compound & symmetry & functional & largest atomic moment [μB] & magnetisation [T] & size of the spin polarisation at Fermi level [%] & lead of parallel spins over the best other order [meV per magnetic atom] & measured \\
\hline
ruthenium chromium germanide (Ru2CrGe) & Fm-3m & PBEsol & 2.08 & 0.00 & 0.0 & -62 & ordered moment = 1.45 μB (Heusler, for Cr, powder neutron diffraction) \\